Calculated properties

Crystal; Symmetry; Method; Remark; net magnetization [μB per atom]
As2Cs2Si; Ibam; r2SCAN+rVV10; -; 0.00
molybdenum oxide tetrachloride; I4; r2SCAN+rVV10; -; 0.00
Ag3ClCrO4; P4/nmm; r2SCAN+rVV10; -; 0.00
AuNSr2; Cmcm; PBE; -; 0.00
TiNb2Ni9; I4/mmm; r2SCAN; -; 0.00
RbK2Pd2Au5; Cmmm; r2SCAN; -; 0.00
B4MnU; Cmmm; PBE; -; 0.00
LuPo2Tl; P63/mmc; r2SCAN+rVV10; -; 0.00
NiScSi; Pnma; PBE; -; 0.00
Sr2Co2O5; Cmmm; HSE06; -; 0.00
Ti2Mn3Fe; P63/mmc; r2SCAN; -; 0.00
KPrZr2F12; R-3m; PBE; 4f moments left out; 0.00
AsO4V; Cmcm; r2SCAN+U; -; 0.00
chalcopyrite BCuSe2; -; r2SCAN; -; 0.00
Ni5Sc; P6/mmm; r2SCAN; -; 0.32
zinc tungsten oxide; F-43m; PBE; -; 0.00